[GGA-PBEsol] ZrZn2Ga (I4/mmm, tetragonal): calculated Eg = 0.00 eV
[rVV10] HgB2C8N8 (P-3m1, trigonal), ε_biax = +3% in the (0001) plane: E_strain = 3.720 meV/atom, mean in-plane normal stress in the tension-positive convention = 1.181 GPa
[HSE] LaNiSb2 (P4/nmm, tetragonal), ε_biax = +1% in the (110) plane: mean density of states in a window of roughly ±0.2 eV centred on EF = 0.414 states/eV per atom, E_strain = 2.099 meV/atom, mean in-plane normal stress in the tension-positive convention = 1.325 GPa
[HLE16] KCu3S2 (P-3m1, trigonal): effective mass of electrons = 0.89 m0
[r²SCAN] Cu3Al (I4/mmm, tetragonal), in the unit cell of Co3Al: calculated Eg = 0.00 eV
[r²SCAN] SrNiAuCd (R3m, rhombohedral), ε_biax = +1.5% in the (11-20) plane: mean density of states in a window of roughly ±0.2 eV centred on EF = 0.434 states/eV per atom, mean magnitude of the group velocity on the Fermi surface = 5.562 10⁵ m/s, E_strain = 1.779 meV/atom, mean in-plane normal stress in the tension-positive convention = 0.934 GPa
[PET-OMat-S (machine-learned potential)] dinickel boride (C2/m, monoclinic): Voigt–Reuss–Hill shear modulus = 86.86 GPa, Hill Young's modulus EH = 231.8 GPa, ν_VRH = 0.335, aggregate compressional wave velocity VP = 6.631 km s⁻¹, transverse wave speed cT in a polycrystalline solid = 3.306 km s⁻¹, Debye temperature from elastic constants = 532.3 K
[revTPSS] Cr3Si-type V3Au, in the unit cell of V3Ga: mean density of states in a window of roughly ±0.2 eV centred on EF = 1.484 states/eV per atom, spin polarization around the Fermi energy = 4.92 %, maximum atom-resolved spin moment = 0.280 μ_B